According to rev-vdW-DF2, the reaction MoH2Cp2* → MoHCp2* + H* on Mo(110) precovered with 4.6 NH per nm² (surface cell area 1.75 nm²) (remark: this method missed its lab check on clean surfaces' barriers) has an activation barrier from the adsorbed reactant of 0.18 eV and an energy of the transition state relative to the gas-phase reactant of -3.67 eV.

According to r²SCAN+rVV10//rev-vdW-DF2, the reaction AlH3* → AlH2* + H* on Al-terminated γ-TiAl(110) (remark: the same calculation in rev-vdW-DF2 missed its lab check; the slab's lower magnetic state isn't used) has an activation barrier from the adsorbed reactant of 0.01 eV and an energy of the transition state relative to the gas-phase reactant of -2.28 eV.

At the RPBE//rev-vdW-DF2 level, the reaction Mo(HN(CH3)2)N* → MoN* + HN(CH3)2* on Mo/N-terminated β-Mo2N(001) (remark: the program warned about an electronic state) shows an activation barrier from the adsorbed reactant of 1.07 eV.

According to RPBE//rev-vdW-DF2, the CH3C(CH)(CH3)NH2* fragmentation step giving CH3C(CH)CH3* + NH2* on an Cu(111) slab has an activation barrier from the adsorbed reactant of 1.15 eV.

According to RPBE//rev-vdW-DF2, Hacac* → acac* + H* on the Ru(0001) surface (Hacac: acetylacetone (enol), acac: acetylacetonate) (remark: the reactant is unbound in this method, so this means little) has an activation barrier from the adsorbed reactant of 0.66 eV.

According to optB88-vdW//rev-vdW-DF2, the reaction CH3CHNHCH3* → CH3CNHCH3* + H* on Ni/Si-terminated NiSi(111) (remark: the same calculation in rev-vdW-DF2 missed its lab check; the barrier may be too low, as DFT didn't follow the whole path) has an activation barrier from the adsorbed reactant of 1.18 eV.

At the RPBE//rev-vdW-DF2 level, *CHF3 → *CF3 + *H over Rh(111) (remark: the reactant is unbound in this method, so this means little) shows an activation barrier from the adsorbed reactant of 1.25 eV.

At the optB88-vdW//rev-vdW-DF2 level, the elementary step Pt(CH2CHCH2)(CH2CHCH)* → Pt(CH2CHCH2)* + CH2CHCH* on Si-terminated PtSi(011) (b < a < c setting) (remark: the same calculation in rev-vdW-DF2 missed its lab check; the barrier may be far too high, as the path may not begin at the reactant's lowest pose; DFT didn't follow the whole path) shows an activation barrier from the adsorbed reactant of 0.81 eV.

At the optB88-vdW//rev-vdW-DF2 level, the surface dissociation step HN(CH3)2* + * → CH3NHCH2* + H* on Al/Co-terminated CoAl(110) (remark: the same calculation in rev-vdW-DF2 missed its lab check) shows an activation barrier from the adsorbed reactant of 0.76 eV and an energy of the transition state relative to the gas-phase reactant of -0.34 eV.

According to RPBE//rev-vdW-DF2, SiH3Cl(ads) → SiH3(ads) + Cl(ads) on Si-terminated C54-phase TiSi2(111) (remark: a pose with a barely broken bond is lower; the reactant is unbound in this method, so this means little) has an activation barrier from the adsorbed reactant of 0.48 eV.

At the RPBE//rev-vdW-DF2 level, loss of hydrogen to the surface, cyclo[C(CH2CH3)(SiH)CHCHCHCH]* → cyclo[C(CH2CH3)(Si)CHCHCHCH]* + H*, on Ru/Si-terminated CsCl-type RuSi(110) shows an activation barrier from the adsorbed reactant of 0.71 eV.

According to r²SCAN+rVV10//rev-vdW-DF2, the reaction SiF2* → SiF* + F* on Si/Ti-terminated Ti5Si3(0001) (remark: the same calculation in rev-vdW-DF2 missed its lab check; run without spin, with rev-vdW-DF2's change with spin added; the program warned about an electronic state; the barrier may be too low, as DFT didn't follow the whole path) has an activation barrier from the adsorbed reactant of 0.65 eV and an energy of the transition state relative to the gas-phase reactant of -2.41 eV.

At the rev-vdW-DF2 level, the reaction CH3NH* → CH2NH* + H* on Si-terminated ZrSi2(021) (axes c < a < b) (remark: this method missed its lab check) shows an activation barrier from the adsorbed reactant of 1.40 eV.

At the optB88-vdW//rev-vdW-DF2 level, loss of one Br atom from adsorbed AlBrI3 to the surface, forming AlI3* and Br*, on Al-terminated Al3Ta(110) (remark: the same calculation in rev-vdW-DF2 missed its lab check; a bond is so stretched that an adsorbate may be little more than its pieces) shows an activation barrier from the adsorbed reactant of 0.04 eV.

According to optB88-vdW//rev-vdW-DF2, the SiCl2CH3* fragmentation step giving CH3* + SiCl2* on an Ir(111) slab (remark: the same calculation in rev-vdW-DF2 missed its lab check) has an activation barrier from the adsorbed reactant of 0.74 eV.

According to RPBE//rev-vdW-DF2, CH3OH* -> CH2OH* + H* on δ-Ni2Si(100) with Ni termination, in the b < a < c setting has an activation barrier from the adsorbed reactant of 1.11 eV and an energy of the transition state relative to the gas-phase reactant of 0.77 eV.

At the RPBE//rev-vdW-DF2 level, the reaction SiBr3I* → SiBr2I* + Br* on Si-terminated tetragonal MoSi2(112) (remark: an adsorbate has partly split; the reactant is unbound in this method, so this means little; the top lies below the separated reactants or products) shows an activation barrier from the adsorbed reactant of -0.01 eV.

According to RPBE//rev-vdW-DF2, loss of one H atom from adsorbed C2H5 to the surface, forming CH3CH* and H*, on Al-terminated RuAl(100) has an activation barrier from the adsorbed reactant of 2.00 eV.

According to RPBE//rev-vdW-DF2, loss of one H atom from adsorbed CH3N(CH2)CH3 to the surface, forming CH3N(CH)CH3* and H*, on Al-terminated Al3Ti(110) has an activation barrier from the adsorbed reactant of 1.24 eV.

According to rev-vdW-DF2, the surface dissociation step AlClI* + * → AlI* + Cl* on Al/Ir-terminated IrAl(110) (remark: this method missed its lab check) has an activation barrier from the adsorbed reactant of 0.77 eV.

At the rev-vdW-DF2 level, the reaction AlCl2I* → AlClI* + Cl* on Al-terminated θ-CuAl2(001) (remark: this method missed its lab check) shows an activation barrier from the adsorbed reactant of 0.35 eV and an energy of the transition state relative to the gas-phase reactant of -1.64 eV.

According to rev-vdW-DF2, the reaction SiBrCH3* → CH3* + SiBr* on Si-terminated TaSi2(10-12) (remark: this method missed its lab check; a lower path, on which other bonds change too, may exist) has an activation barrier from the adsorbed reactant of 1.30 eV.

At the r²SCAN+rVV10//rev-vdW-DF2 level, the reaction CH2NH2* → CH2NH* + H* on Si-terminated NbSi2(10-12) (remark: the same calculation in rev-vdW-DF2 missed its lab check) shows an activation barrier from the adsorbed reactant of 1.35 eV.

According to r²SCAN+rVV10//rev-vdW-DF2, loss of one Cl atom from adsorbed SiCl2N(CH3)2 to the surface, forming SiClN(CH3)2* and Cl*, on Si-terminated NiSi2(111) (remark: the same calculation in rev-vdW-DF2 missed its lab check) has an activation barrier from the adsorbed reactant of 0.56 eV.